DFT results

- MnP-type FeP: rSCAN (remark: doubtful) density of states within about 0.2 eV of the Fermi energy 0.083 states/eV per atom